Compound & Space group & Method & Result \\
\hline
BaZn(CO$_{3}$)$_{2}$(11$\bar{2}$6) surface & #146 & r2SCAN+rVV10 & surface energy per unit area 0.69 J/m2 \\
Sc2SCl2 & C2/m & r2SCAN meta-GGA & V/N 21.5 Å3/atom \\
Ta$_{3}$Ga$_{2}$ & #127 & r2SCAN meta-GGA & formation enthalpy -0.36 eV/atom \\
LiGaSnSe$_{4}$ & #82 & r2SCAN+rVV10 & calculated E$_{gap}$ 1.78 eV \\